First-principles data

formula, symmetry, theory, refractive index extrapolated to infinite wavelength, ε_inf, index of refraction at 589 nm, birefringence in the long-wavelength limit, double refraction for 589 nm light, Abbe number
C10H6CuN4O4, "P2_1/c, monoclinic", r2SCAN+rVV10 shifted to the HSE06 gap, 1.80, 3.26, 1.85, 0.449, 0.493, 25